crystal & space group & method & result \\
\hline
Sn2ZnMgSr & I-4m2 & r2SCAN & N(E_F) with SOC 0.27 per eV per atom \\
TlPbIn2Br6 & R3 & r2SCAN+rVV10 & N(E_F) with SOC 0.14 per eV per atom \\
AuPd6Mg & P4/mmm & r2SCAN & N(E_F) with SOC 1.01 per eV per atom \\
NbZrHf2N & P4/mmm & r2SCAN & N(E_F) with SOC 0.54 per eV per atom; SOC-corrected cohesive energy 6.52 eV atom⁻¹ \\
Ni15Fe4W & P4/mmm & r2SCAN & N(E_F) with SOC 0.59 per eV per atom; SOC-corrected cohesive energy 4.81 eV atom⁻¹ \\
HfRh6Al5 & Cmmm & r2SCAN & N(E_F) with SOC 0.30 per eV per atom; SOC-corrected cohesive energy 5.74 eV atom⁻¹ \\
U2Co3BeSi4 & P-4m2 & r2SCAN & N(E_F) with SOC 0.71 per eV per atom \\
BiCoZr4 & P2_1/m & r2SCAN & N(E_F) with SOC 0.81 per eV per atom \\
ErLi3Sb2 & P-3m1 & r2SCAN & N(E_F) with SOC 0.019 per eV per atom \\
Ga3Zn4AuLa2 & P-4m2 & r2SCAN & N(E_F) with SOC 0.35 per eV per atom \\
Mo5W4Zr & P4/mmm & r2SCAN & N(E_F) with SOC 0.45 per eV per atom \\
Au3TiMg2 & P4/mmm & r2SCAN & N(E_F) with SOC 0.47 per eV per atom \\